| Compound | System | Theory | Remark | log10(equilibrium coverage) of the molecularly adsorbed species at 250 °C, as a fraction of sites and with reactions neglected |
|---|---|---|---|---|
| clean W(110) | HfI4 adsorbed on a full inhibitor layer of pyridine (bound by pyridine → C5H4N* + ½ H2; 4.7 per nm²), 1.48 nm² cell, gas at 10 Pa | transition-state theory on r2SCAN+rVV10 | not checked against measurements; with estimated vibrations | -10.2 |
| amorphous Al2O3 with 7.2 OH/nm² | tricarbonyl(1,3-cyclohexadiene)ruthenium adsorbed, 1.11 nm² cell, gas at 10 Pa | transition-state theory on optB88-vdW//r2SCAN+rVV10 | not checked against measurements; one patch of a glass that a learned potential made; the slab has a lower form | -4.8 |
| amorphous Si3N4 with surface densities of 4.3 NH2 and 4.3 NH per nm² | bis(cyclopentadienyl)ruthenium adsorbed on a full inhibitor layer of butanal (bound by butanal → C4H8O*; 0.9 per nm²), 1.16 nm² cell, gas at 10 Pa | transition-state theory on r2SCAN+rVV10 | not checked against measurements; one patch of a glass that a learned potential made; the slab has a lower form; with estimated vibrations | -4.3 |
| amorphous SiO2 with 4.1 OH/nm² | tricarbonyl(2,3-dimethylbutadiene)ruthenium adsorbed on a full inhibitor layer of bis(dimethylamino)dimethylsilane (bound by SiMe2(NMe2)2 + H* → SiC4H12N* + C2H7N; 2.1 per nm²), less one molecule per cell,, 1.45 nm² cell, gas at 10 Pa | transition-state theory on rev-vdW-DF2//r2SCAN+rVV10 | not checked against measurements; one patch of a glass that a learned potential made; the reference layer relaxed to a lower form; the slab has a lower form; with estimated vibrations | -10.1 |
| clean Ru(0001) | tetrakis(dimethylamido)hafnium adsorbed on a full inhibitor layer of butanethiol (bound by BuSH → C4H9S* + ½ H2; 5.7 per nm²), less one molecule per cell,, 1.57 nm² cell, gas at 10 Pa | transition-state theory on r2SCAN+rVV10 | not checked against measurements; with estimated vibrations | -9.7 |